With PET-MAD-S 1.6+D3(BJ) (machine-learned potential), we obtain for the FrLuSe2 (11-20) surface (R-3m) (film 8.2 angstroms in thickness) a surface formation energy of 0.55 J/m^2.
With HSE06 hybrid DFT, we obtain for the V3Mo8 (100) surface (C2/m) (film 14.1 angstroms in thickness) (remark: doubtful: it includes the strain energy of another functional's geometry) a surface formation energy of 3.50 J/m^2.
With HSE06 hybrid DFT, we obtain for the Zr3MoC2N2 (010) surface (Cm) (film 6.4 angstroms in thickness) (remark: doubtful: it includes the strain energy of another functional's geometry) a surface formation energy of 2.78 J/m^2.
Calculations on the (100) surface of Ru3CoAl4 (I4/mmm) (8.3 Å film) with SevenNet-l3i5 (machine-learned potential) yield a surface formation energy of 2.22 J/m^2.
Calculations on the NbMo2 (110) surface (I4/mmm) (film 6.7 angstroms in thickness) with DFT (PBEsol) yield a surface formation energy of 3.06 J/m^2.
With r2SCAN meta-GGA, we obtain for the Ta5Rh4Pt (101) surface (P4/mmm) (film 11.2 angstroms in thickness) a surface formation energy of 2.74 J/m^2.
With DFT (PBEsol), we obtain for the ordered Ba0.75Ca0.25 (11-20) surface (P-6m2) (film 8.4 angstroms in thickness) (remark: doubtful: a label or description may not fit the structure that was computed) a surface formation energy of 0.39 J/m^2.
With SCAN, we obtain for the Al2SSe2 (110) surface (Imm2) (film 10.8 angstroms in thickness) (remark: doubtful: it includes the strain energy of another functional's geometry) a surface formation energy of 0.51 J/m^2.
With DFT (PBEsol), we obtain for the (001) surface of PuSi (Pnma) (5.6 Å film) a surface formation energy of 1.47 J/m^2.
With PET-OMat-S (machine-learned potential), we obtain for the ordered PbSe0.5Te0.5 (101) surface (P4/nmm) (film 8.4 angstroms in thickness) a surface formation energy of 0.24 J/m^2.
Calculations on the NbSn (001) surface (Cmcm) (film 4.4 angstroms in thickness) with r2SCAN+D3(BJ) yield a surface formation energy of 1.92 J/m^2.
Calculations on the Sc5NiAg4 (110) surface (P4/mmm) (film 9.3 angstroms in thickness) with r2SCAN meta-GGA yield a surface formation energy of 1.21 J/m^2.
With r2SCAN meta-GGA, we obtain for the CuHg2BS4 (100) surface (I-4) (film 13.6 angstroms in thickness) a surface formation energy of 0.61 J/m^2.
Calculations on the (010) surface of V4Cr3 (Cm) (5.8 Å film) with r2SCAN+rVV10 yield a surface formation energy of 3.67 J/m^2.
With AM05, we obtain for the Sr2Ni3 (11-20) surface (P-3m1) (film 8.1 angstroms in thickness) (remark: doubtful: it includes the strain energy of another functional's geometry) a surface formation energy of 1.20 J/m^2.
With rev-vdW-DF2, we obtain for the Sc2Ir3Ga (10-10) surface (P-3m1) (film 11.5 angstroms in thickness) (remark: doubtful: it includes the strain energy of another functional's geometry) a surface formation energy of 2.40 J/m^2.
Calculations on the MoGe2 (0001) surface (P6_222) (film 6.7 angstroms in thickness) with DFT-LDA (remark: doubtful: it includes the strain energy of another functional's geometry) yield a surface formation energy of 1.86 J/m^2.
Calculations on the Zr2PtSi2Ge (100) surface (Pmn2_1) (film 4.0 angstroms in thickness) with r2SCAN meta-GGA yield a surface formation energy of 1.52 J/m^2.
Calculations on the Pt3Ag7 (110) surface (Pmm2) (film 9.2 angstroms in thickness) with HSE06 hybrid DFT (remark: doubtful: it includes the strain energy of another functional's geometry) yield a surface formation energy of 0.93 J/m^2.
Calculations on the (10-10) surface of SrCa2MgAu4 (R-3m) (4.3 Å film) with PET-OMAD-S (machine-learned potential) yield a surface formation energy of 0.67 J/m^2.
With r2SCAN meta-GGA, we obtain for the Cs2MnF2Cl4 (100) surface (I4/mmm) (film 3.4 angstroms in thickness) a surface formation energy of 0.16 J/m^2.
Calculations on the Sr4Sb2O (100) surface (I4mm) (film 7.4 angstroms in thickness) with MACE-MPA-0 (machine-learned potential) (remark: doubtful) yield a surface formation energy of 0.66 J/m^2.
With WC, we obtain for the Ca3Au2AgIn3 (10-10) surface (P-62m) (film 20.5 angstroms in thickness) (remark: doubtful: it includes the strain energy of another functional's geometry) a surface formation energy of 1.09 J/m^2.
With r2SCAN+SOC, we obtain for the (110) surface of ZrRuSb (F-43m) (6.6 Å film) (remark: doubtful: it includes the strain energy of another functional's geometry) a surface formation energy of 1.50 J/m^2.